Computed values

PBEsol on HSE06 geometries predicts that the Si-Si pair (Si_Hf–Si_Hf) in ZrHfO4 [Pc] (polar orthorhombic phase, Hf and Zr in alternate (001) planes, charge -1, spin 1/2, about C1 symmetry, nucleus: O with 1 Si at 1.67 Å and 2 Zr at 2.19 to 2.38 Å, 2.38 Å from the atom with the most spin) (remark: this charge is never the stable one) has an isotropic hyperfine interaction with the oxygen-17 nucleus of -0.60 MHz, an electron–nuclear dipolar coupling constant T for ¹⁷O (A∥ = A_iso + 2T) of -3.00 MHz, a ¹⁷O quadrupole coupling constant of -3.34 MHz and a spin-up minus spin-down electron count in the atom's Voronoi cell of 0.041 electrons.

r2SCAN on HSE06 geometries gives the La-Si pair (La_Hf–Si_Hf) in ferroelectric orthorhombic HfO2 (charge 0, spin 1/2, about C1 symmetry, nucleus: O with 1 O at 2.09 Å and 3 Hf at 2.14 to 2.23 Å, with the most spin) (remark: a lower, rearranged state exists; the electron may be partly the host's own; in a test radical the isotropic part was over 25% off the all-electron value) an isotropic hyperfine interaction with the oxygen-17 nucleus of -104 MHz and an electron–nuclear dipolar coupling constant T for ¹⁷O (A∥ = A_iso + 2T) of -94.5 MHz.

PBEsol on HSE06 geometries predicts that the Si-H pair (Si_Hf–H_i) in zircon-type HfSiO4 (charge +2, spin 1/2, about C1 symmetry, nucleus: O with 1 Si at 1.64 Å and 2 Hf at 2.16 to 2.23 Å, 2.5 Å from the atom with the most spin) has an isotropic hyperfine interaction with the oxygen-17 nucleus of -13.9 MHz, an electron–nuclear dipolar coupling constant T for ¹⁷O (A∥ = A_iso + 2T) of -23.6 MHz, a ¹⁷O quadrupole coupling constant of 1.96 MHz and a spin-up minus spin-down electron count in the atom's Voronoi cell of 0.148 electrons.

DD-PBE0 on HSE06 geometries gives an Os-on-Zr substitution (Os_Zr) in monoclinic ZrO2 (charge -3, spin 1/2, about C1 symmetry, nucleus: O with 2 Zr at 2.03 to 2.18 Å and 1 Os at 2.09 Å, 2.09 Å from the atom with the most spin) (remark: this charge is never the stable one) an isotropic hyperfine interaction with the oxygen-17 nucleus of 1.90 MHz, an electron–nuclear dipolar coupling constant T for ¹⁷O (A∥ = A_iso + 2T) of -1.22 MHz, a ¹⁷O quadrupole coupling constant of -2.56 MHz and a spin-up minus spin-down electron count in the atom's Voronoi cell of 0.012 electrons.

DD-PBE0 on HSE06 geometries gives N on O's site next to N on O's site in cubic Y2O3 [Ia-3] (charge +1, spin 1/2, about C2 symmetry, nucleus: O with 4 Y at 2.24 to 2.33 Å, 2.97 Å from the atom with the most spin, mean of 2 alike) an isotropic hyperfine interaction with the oxygen-17 nucleus of 0.59 MHz, an electron–nuclear dipolar coupling constant T for ¹⁷O (A∥ = A_iso + 2T) of -0.12 MHz, a ¹⁷O quadrupole coupling constant of -1.12 MHz and a spin-up minus spin-down electron count in the atom's Voronoi cell of -0.001 electrons.

DFT-HSE06 predicts that the F-Mg pair (F_O–Mg_Ti) in tetragonal TiSrO3 [I4/mcm] (charge 0, spin 1/2, on the O site with 4 Sr and 2 Ti at a mean 2.49 Å, about C1 symmetry, nucleus: O with 2 Ti at 1.92 to 2.07 Å and 2 Sr at 2.62 to 2.72 Å, 2.57 Å from the atom with the most spin) (remark: this charge is never the stable one; some of the distortion may be the host's own) has an isotropic hyperfine interaction with the oxygen-17 nucleus of -19.3 MHz, an electron–nuclear dipolar coupling constant T for ¹⁷O (A∥ = A_iso + 2T) of -23.7 MHz, a ¹⁷O quadrupole coupling constant of -2.68 MHz, an asymmetry of the EFG tensor of 0.58, a spin-up minus spin-down electron count in the atom's Voronoi cell of 0.142 electrons and a local s-channel spin population (PAW-sphere projection) of 0.003 electrons.

PBEsol on HSE06 geometries predicts that the N-Cu pair (N_O–Cu_i) in sapphire (Al2O3) (charge -1, spin 1/2, about C1 symmetry, nucleus: O with 3 Al at 1.82 to 1.88 Å and 1 Cu at 2.01 Å, 2.53 Å from the atom with the most spin) (remark: this charge is never the stable one) has an isotropic hyperfine interaction with the oxygen-17 nucleus of -146 MHz, an electron–nuclear dipolar coupling constant T for ¹⁷O (A∥ = A_iso + 2T) of -15.9 MHz, a ¹⁷O quadrupole coupling constant of 1.35 MHz and a spin-up minus spin-down electron count in the atom's Voronoi cell of 0.110 electrons.

PBEsol on HSE06 geometries predicts that the S-Sn pair (S_O–Sn_Si) in α-quartz SiO2 (charge +3, spin 1/2, about C1 symmetry, nucleus: O with 2 Si at 1.61 to 1.62 Å, 2.97 Å from the atom with the most spin) has an isotropic hyperfine interaction with the oxygen-17 nucleus of -10.9 MHz, an electron–nuclear dipolar coupling constant T for ¹⁷O (A∥ = A_iso + 2T) of -4.42 MHz, a ¹⁷O quadrupole coupling constant of -5.06 MHz and a spin-up minus spin-down electron count in the atom's Voronoi cell of 0.033 electrons.